Calculated properties

Al$_{3}$BP$_{3}$Sb [P3m1], under 4 GPa / DFT-r2SCAN / density of states within about 0.2 eV of the Fermi level: 0.128 states/eV per atom
ZrNb$_{2}$W$_{3}$ [P4/mmm], same cell size and shape as MoNb$_{2}$W$_{3}$ / HISS / calculated band gap: 0.0 eV
MgBe$_{5}$S$_{2}$Te$_{4}$ [P3m1] / DFT-PBEsol / volume: 21 Å³ per atom
Al$_{3}$Ga$_{3}$P$_{4}$As$_{2}$ [P3m1] / PET-OMAD-S (machine-learned potential) / bulk modulus: 76 GPa
ordered Sn$_{0.25}$Si$_{0.25}$Ge$_{0.5}$ [Pmm2] / GFN1-xTB (tight binding) / volume: 26 Å³ per atom
AgCoZnGa [F$\bar{4}$3m], same cell size and shape as IrCoZnGa / HSE03 / net moment: 0.4 μB per atom
CdHgZnS3 [Pmm2] / PBEsol0 / calculated smallest direct gap: 2.161 eV
LaMgNi2Ga2 [C2/m] / PET-OMat-S (machine-learned potential) / highest zone-centre vibration of the computed cell: 299.7 cm⁻¹
NiAs-type TiAs / optB88-vdW / volume: 18 Å³ per atom
Y$_{2}$Fe$_{4}$Si$_{3}$Ge [Amm2], -1.2% equibiaxial strain in (001) / DFT-r2SCAN / lattice constant a: 5.544 Å / lattice constant b: 5.541 Å / lattice constant c: 9.632 Å / density: 6.264 g/cm³ / mean distance to the nearest neighbour: 2.398 Å / shortest distance from Si to its first shell of neighbours: 2.225 Å
Co$_{2}$HfSi$_{2}$ [I4/mmm], +2% equibiaxial strain in (110) / DFT-r2SCAN / lattice constant a: 3.717 Å / lattice constant c: 9.745 Å / density: 8.701 g/cm³ / mean distance to the nearest neighbour: 2.361 Å / shortest distance from Hf to its first shell of neighbours: 2.847 Å / longest distance from Hf to its first shell of neighbours: 3.064 Å
Sc4Sb3Se [Pm-3m] / DFT-HSE06 / lowest optical phonon at the zone centre (negative if imaginary): 69.03 cm⁻¹
Pt2CuZn [P4/mmm] / MACE-MPA-0 (machine-learned potential) / lowest optical phonon at the zone centre (negative if imaginary): 91.16 cm⁻¹
SrMg2Bi2 [P-3m1] / DFT-r2SCAN / density: 5.734 g/cm³ / mean distance to the nearest neighbour: 3.042 Å / lattice constant a: 4.814 Å / lattice constant c: 7.995 Å / mean distance from the Mg site to its 4 nearest neighbours: 2.947 Å
CrTiSi$_{3}$C$_{5}$ [P3m1], +0.5% equibiaxial strain in (0001) / DFT-PBEsol / largest spin moment on one atom: 1.698 μB / energy relative to the unstrained cell: 0.736 meV/atom / mean in-plane stress, positive in tension: 2.153 GPa
Cs$_{2}$Cu$_{2}$Cl$_{2}$IBr [Amm2], +1.5% uniaxial strain parallel to [001] / DD-RSH-CAM / calculated band gap: 5.2 eV
MgHf3N4 [Pm-3m], +2.4% shear strain between [001] and [110] / DFT-r2SCAN (remark: without LO-TO splitting) / top optical phonon: 550 cm⁻¹
RbHSe [P$\bar{1}$] / DFT-PBEsol (remark: doubtful) / lattice constant a: 4.626 Å / lattice constant b: 5.306 Å
Zr$_{5}$CN$_{4}$ [P$\bar{6}$m2], same cell size and shape as Nb$_{5}$CN$_{4}$ / DFT-r2SCAN / resistivity from phonons at 300 K (in the basal plane): 49.75 μΩ cm / resistivity from phonons at 300 K (along c): 27.88 μΩ cm / electron-phonon coupling constant λ: 0.674 / electrons' mean free path at 300 K: 3.691 nm
K$_{2}$NaLiSSe [Pmm2] / r2SCAN+D3(BJ) / mean electron mass: 0.31 electron masses
BaCaBeSb2 [Cmc21], -1.6% biaxial strain in the (100) plane / MGGAC / calculated band gap: 0.7 eV
Pb$_{3}$Ge$_{5}$ [R3m], same cell size and shape as Sn$_{3}$Ge$_{5}$ / vdW-DF-C09 / calculated band gap: 0.0 eV
Au$_{2}$HgSiS$_{4}$ [I$\bar{4}$2m] / WC / energy of formation: -0.2 eV per atom
PdAl$_{2}$ [Fm$\bar{3}$m] / DFT-r2SCAN / lowest optical phonon at the zone centre (negative if imaginary): 241.0 cm⁻¹